{"compound": "CoSi2", "system": "open step along [11-2] on the (111) surface, fluorite structure, unreconstructed, terrace ending in a whole Si-Co-Si layer, one layer high, from the vicinal (153) surface with terraces 5.6 Å wide, second lowest-energy edge termination in PBEsol at midway chemical potentials, whose least coordinated atom is Si with 5 neighbours, stoichiometric", "method": "PBEsol", "lowering of the step energy by relaxation (per period) [meV]": 28, "number of missing neighbours per period (within 2.76 Å, beyond the terraces')": 4, "step period [Å]": 6.51, "step height [Å]": 3.07}
{"compound": "diamond (carbon)", "system": "substitutional Cu, charge -2, spin 1/2, about Cs symmetry, nucleus: C with 3 C at 1.49 to 1.50 Å and 1 Cu at 1.79 Å, 1.79 Å from the atom with the most spin", "method": "DD-PBE0 on HSE06 geometries", "isotropic ¹³C hyperfine coupling a [MHz]": 85.7, "axial ¹³C hyperfine coupling b (A∥ = a + 2b) [MHz]": 34.4, "net spin on the atom (in its Voronoi cell) [electrons]": 0.277}
{"compound": "clean (111) surface of gold", "system": "etch step HBr(g) → Br (on 3 Au) + H (on 1 Au) (HBr breaking its H-Br bond), periodic surface cell, 1.16 nm² in area", "method": "transition-state theory on RPBE//r2SCAN+rVV10", "remark": "not checked against measurements", "log10 of the rate of crossing the barrier in s⁻¹ (from the gas at 1 Torr, per free site, 25 °C)": -7.8, "log10 of the rate of crossing the barrier in s⁻¹ (from the gas at 1 Torr, per free site, 250 °C)": -3.2, "log10 of the rate of crossing the barrier in s⁻¹ (from the gas at 1 Torr, per free site, 600 °C)": -0.6}
{"compound": "4H-carborundum", "space_group": "P63mc", "system": "F dopant on a C site, 4H polytype, hexagonal C site, charge state -1, F relaxed off-center, free-carrier scattering neglected, defect concentration 1×10²⁰ cm⁻³", "method": "r2SCAN + T-matrix and Boltzmann transport", "remark": "this method missed its lab check on dopants that give free carriers; the defect's scattering is probably a little low", "mean phonon-defect scattering rate (2 THz) [ns⁻¹]": 0.66, "mean phonon-defect scattering rate (3 THz) [ns⁻¹]": 4.6, "mean phonon-defect scattering rate (4 THz) [ns⁻¹]": 36, "mean phonon-defect scattering rate (6 THz) [ns⁻¹]": 170, "mean phonon-defect scattering rate (8 THz) [ns⁻¹]": 170, "mean phonon-defect scattering rate (12 THz) [ns⁻¹]": 130}
{"compound": "amorphous InGaZnO4 with a low mass density of 4.75 g cm⁻³", "system": "O atom (bonded to 1 In, 1 Ga and 1 Zn; 3.01 Å from the defect) at an O vacancy (charge 0; the missing O was bonded to 1 In, 1 Ga and 1 Zn; nearest metals Ga at 1.5 Å, In at 1.9 Å, Zn at 2.2 Å, Ga at 3.3 Å and Ga at 3.4 Å)", "method": "HSE06 on r2SCAN geometries", "remark": "such values missed their lab check; a learned potential made the glass", "quadrupole coupling C_Q of ¹⁷O [MHz]": 4.99}
{"compound": "β-Ga2O3", "space_group": "C2/m", "system": "vacancy of Ga, on the Ga site with 4 O neighbours at a mean 1.84 Å, net spin 2 μB at charge -1 and 1 μB at charge -2, in a metastable form at charge -1", "method": "HISS", "remark": "one charge is never the lowest (negative U); the host also self-traps holes; such barriers missed their lab check, and real ones can be far lower", "Marcus capture barrier (hole capture at charge -2) [eV]": 0.07}
{"compound": "the gas-phase dissociative ionization e⁻ + SiMe2(OH)2 → SiMe(OH)2 + CH3⁺ + 2 e⁻", "method": "r2SCAN-D4//ωB97X-D3(BJ)", "remark": "not checked against measurements", "thermochemical threshold energy at 0 K [eV]": 13.87}
{"compound": "elemental silicon", "space_group": "Fd-3m", "system": "ordered Ge-for-Si substitution (1 per 16 Si sites), electrically neutral F-43m cell of Si15Ge, tensile test along [111], fully relaxed apart from the imposed strain", "method": "HSE06 on r2SCAN geometries", "remark": "on a coarse k-mesh that may miss the band edges", "band gap (from the highest filled to the lowest empty level, so zero if the guest adds carriers, at r2SCAN's highest stress) [eV]": 0.00}
{"compound": "gaseous AlH2(NEt2)", "system": "name: (diethylamido)dihydridoaluminium", "method": "binary-encounter-Bethe (BEB) theory on Hartree-Fock orbitals with an ωB97M-V threshold", "remark": "not checked against measurements", "total electron-impact ionization cross section at 70 eV [Å²]": 16.6, "total electron-impact ionization cross section at 100 eV [Å²]": 16.1, "total electron-impact ionization cross section at 200 eV [Å²]": 12.6, "total electron-impact ionization cross section at 500 eV [Å²]": 7.27, "total electron-impact ionization cross section at 1000 eV [Å²]": 4.38}
{"compound": "titanium monosilicide", "space_group": "Pnma", "system": "N interstitial defect, ground-state configuration, N adjacent to 4 Ti and 2 Si, for NH3 reacting to give dissolved N and free H2", "method": "r2SCAN", "remark": "not checked against measurements", "solution energy (without zero-point energy) [eV]": 1.54, "solution energy (with zero-point energy) [eV]": 1.10}
{"compound": "B at a Σ = 19 (116)[1-10] symmetric tilt GB in body-centred cubic Mo", "system": "solute replacing Mo at 0.9 Å from the GB plane, coverage of 1 atom per 0.61 nm²", "method": "r2SCAN", "remark": "this method missed its lab check", "segregation energy from an interstitial site in bulk Mo (negative if bound) [eV]": -2.63}
{"compound": "gaseous TiCl(NH2)2⁺", "system": "singlet, cation of: diamidochlorotitanium", "method": "ωB97X-D3(BJ)", "zero-point energy [eV]": 1.420, "lowest harmonic wavenumber [cm-1]": 65, "highest harmonic wavenumber [cm-1]": 3593}
{"compound": "wurtzite aluminium nitride", "system": "Sc-H pair (Sc_Al–H_i), charge +1, Cs symmetry, local vibrational mode: the highest of 3, mainly a stretch of N-H", "method": "HSE06 at r2SCAN's lattice", "harmonic wavenumber [cm-1]": 3305}
{"compound": "the aqueous cleavage of the Si-C bond of SiF3-CH3 (a cluster model of a low-k organosilicate) by HF", "system": "3 further explicit waters, etchant at 1 mol/L, associative path", "method": "B3LYP-D4/C-PCM", "remark": "this method missed its lab check", "Gibbs energy rise at 25 °C (between the two points that set ωB97M-V's barrier) [kJ/mol]": 154.4}
{"compound": "the reaction Ti(CH3CH(CH3)O)4* → Ti(CH3CH(CH3)O)3(CH3C(CH3)O)* + H* on Si-terminated C54-TiSi2(111)", "method": "rev-vdW-DF2", "remark": "this method puts whole depositions too far uphill", "reaction energy (each species adsorbed separately) [eV]": 0.57}
{"compound": "amorphous In-Ga-Zn oxide (In:Ga:Zn = 4:2:3)", "system": "Zn atom (bonded to 4 O; to 5 O without the defect; 2.37 Å from the defect) at an O vacancy holding two H (charge +2; as one H on metal and a hydroxyl; the missing O was bonded to 1 In, 1 Ga and 2 Zn; nearest metals Ga at 1.8 Å, Zn at 2.1 Å, In at 2.5 Å, Zn at 2.9 Å and Zn at 3.5 Å)", "method": "r2SCAN", "remark": "such values missed their lab check; a learned potential made the glass", "quadrupole coupling C_Q of ⁶⁷Zn [MHz]": -14.3, "field-gradient asymmetry η": 0.85}